Calculated properties

## pseudomorphic Al0.25Ga0.75N on GaN(0001), N atom (bonded to 4 Ga at 1.93 to 1.97 Å; 3.2 Å from the defect's centre; 6.1 Å into the GaN from the interface at the N face (000-1) of GaN) at an N vacancy (charge +1; 6.2 Å into the GaN from the interface at the N face (000-1) of GaN) in a stack
HSE06 ΔSCF results
remark: atoms' shifts narrowly missed their lab check; one small model of the interface; the alloy is an ordered stand-in
core-level N 1s binding-energy shift (relative to the mean line inside the GaN without the defect): 0.41 eV

## amorphous gallium-zinc oxide (2:1 Ga:Zn), Ga atom (bonded to 4 O; 3.15 Å from the defect) at an O vacancy holding one H (charge +1; as H on metal; the missing O was bonded to 2 Ga and 1 Zn; nearest metals Ga at 1.6 Å, Zn at 2.4 Å, Ga at 2.4 Å, Ga at 3.1 Å and Ga at 3.1 Å)
LAK on r2SCAN geometries results
remark: such values missed their lab check; a learned potential made the glass
quadrupole coupling C_Q of ⁷¹Ga: 15.9 MHz

## interstitial O in a non-crystalline In-Ga-Zn mixed oxide (In:Ga:Zn = 4:2:3 by moles of metal), site whose q = 0 optimized structure is a peroxide, cation distances 1.91 Å (Zn) and 2.18 Å (In) for one O, 2.22, 2.28 and 2.31 Å (all In) for the other, n-type limit with E<sub>F</sub> at the CBM, ½O<sub>2</sub> reservoir
HSE06 (relaxed in HSE06) results
remark: a learned potential made the glass; not checked against measurements, and a related check on crystals missed; one site in one model; a lower form of another sort isn't counted
formation energy (charge -1): 0.24 eV

## bare AlN(10-10) surface, F atom (in F4Mo; bonded to Mo) of reacted MoF6 (split into F4Mo (on Al and N) and 2 × F (on Al)), 1.08 nm⁻² coverage
r2SCAN ΔSCF on r2SCAN+rVV10 geometries results
remark: not checked against measurements; other products may be lower
initial-state part of the F 1s shift (relative to F bonded to Mo in gaseous MoF6): -1.34 eV

## amorphous gallium-zinc oxide (1:5 Ga:Zn), Zn atom (bonded to 4 O; to 5 O without the defect; 2.48 Å from the defect) at interstitial H (charge -1; as H on metal; nearest metals Zn at 1.6 Å, Zn at 1.7 Å, Zn at 2.5 Å, Zn at 3.0 Å and Ga at 3.0 Å)
r²SCAN results
remark: not checked against measurements; a learned potential made the glass; usually not the lowest form at this charge; includes a lasting rearrangement of the glass; without the cell's charged background, about 0.2 eV higher per unit of positive charge; with the core hole its sign may differ
initial-state Zn 1s binding-energy shift (relative to its element's mean in the defect-free film): -0.38 eV
initial-state Zn 1s binding-energy shift (relative to the same atom without the defect): -0.19 eV

## scandium trialuminide (Al<sub>3</sub>Sc) [Pm-3m, No. 221], vacancy-mediated Bi diffusion, substitutional on the Al site, paired with V_Al
RPBE on r2SCAN geometries results
remark: the same calculation in r2SCAN missed its lab check
activation energy of diffusion at a fixed vacancy concentration: 0.54 eV

## monoclinic zirconium oxide [P2<sub>1</sub>/c, No. 14], point defect S<sub>O</sub>, charge -1, spin 1/2, on the O site with 3 Zr at a mean 2.09 Å, about C1 symmetry, nucleus: Zr with 7 O at 2.07 to 2.28 Å, 3.17 Å from the atom with the most spin
PBEsol on HSE06 geometries results
remark: not checked against measurements
quadrupole coupling eQVzz/h of ⁹¹Zr: -9.81 MHz

## the reaction Ni(Cp)* → Ni* + (Cp)* on Al-terminated NiAl(100)
harmonic transition-state theory on RPBE//rev-vdW-DF2 results
remark: a much lower path may exist; the saddle is mainly another motion than the bond's breaking
log10 of the forward rate constant in s⁻¹ (200 °C): 1.0
log10 of the forward rate constant in s⁻¹ (300 °C): 3.0
log10 of the forward rate constant in s⁻¹ (400 °C): 4.4
log10 of the backward rate constant in s⁻¹ (300 °C, per site at unit coverages): 5.1

## wurtzite gallium(III) nitride, Zn<sub>Ga</sub>-V<sub>N</sub>, charge +1, spin 1/2, about Cs symmetry, nucleus: Ga with 4 N at 1.93 to 1.98 Å, 3.08 Å from the atom with the most spin, mean of 2 alike
HSE results
remark: this charge is never the stable one
quadrupole coupling eQVzz/h of ⁶⁹Ga: 11.1 MHz
field-gradient asymmetry η: 0.48
net spin on the atom (in its Voronoi cell): 0.004 electrons
net s spin on the atom (in its PAW sphere): 0.002 electrons
net p spin on the atom (in its PAW sphere): 0.002 electrons
net d spin on the atom (in its PAW sphere): 0.001 electrons

## amorphous indium-zinc oxide (2:1 In:Zn), O atom (bonded to 3 In and 2 Zn at 2.11 to 2.39 Å), melt-quench model no. 4, without defects
LAK on r2SCAN geometries results
remark: such values missed their lab check; a learned potential made the glass
quadrupole coupling C_Q of ¹⁷O: 1.80 MHz

## gaseous SbCl2(NEt2), name: dichloro(diethylamido)antimony
ωB97X-D3(BJ) results
zero-point energy: 3.872 eV

## an extra Zr atom in amorphous TiB2, relaxed from the largest voids, mean over sites
PBEsol on r2SCAN geometries results
remark: not checked against measurements; a learned potential made the glass; the glass settled further at some sites; an estimate, as the glass settled further at some sites
solution energy (against bulk Zr): -1.64 eV

## 3-atom bismuth cluster adsorbed on θ-TaN(0001) whose next N sites are all filled by NH, unreacted on the surface
GGA-PBEsol results
remark: the same calculation in r2SCAN+rVV10 missed its lab check; an idealized termination
energy of the heaped or upright form less the flat-lying form: 0.21 eV

## bulk MgF2 [P42/mnm], etch reaction MgF2(s) + PEt3(g) → MgF2(PEt3)(g)
RPBE//r2SCAN+rVV10 results
remark: only r2SCAN+rVV10 has a lab check's verdict
overall reaction energy per atom removed: 2.11 eV

## moly disilicide (MoSi<sub>2</sub>) [I4/mmm, No. 139], point defect Re<sub>i</sub>
optB86b-vdW on r2SCAN geometries results
remark: not checked against measurements; may not be converged with the cell's size; it pushes an atom of Mo off its site
solution energy (against bulk Re): 7.19 eV

## amorphous gallium-zinc oxide (1:2 Ga:Zn), Zn atom (bonded to 3 O and 1 H; to 4 O without the defect; 2.12 Å from the defect) at an O vacancy holding one H (charge +1; as H on metal; the missing O was bonded to 1 Ga and 3 Zn; nearest metals Ga at 1.7 Å, Zn at 2.2 Å, Zn at 2.3 Å, Zn at 2.6 Å and Zn at 3.4 Å)
r²SCAN results
remark: not checked against measurements; a learned potential made the glass; without the cell's charged background, about 0.2 eV higher per unit of positive charge; with the core hole its sign may differ
initial-state Zn 1s binding-energy shift (relative to its element's mean in the defect-free film): 0.20 eV
initial-state Zn 1s binding-energy shift (relative to the same atom without the defect): 0.76 eV